Calculated properties

the surface reaction HCOOH(ads) → CHOH(ads) + O(ads) on Cp-covered Ru(0001) (1.9 Cp nm⁻²) (lateral cell area: 1.59 nm²) was studied in optB88-vdW//rev-vdW-DF2 (remark: the same calculation in rev-vdW-DF2 missed its lab check on clean surfaces' barriers; any barrier to entering the layer is left out), where its transition-state energy referenced to the vapour-phase reactant equals -0.05 eV.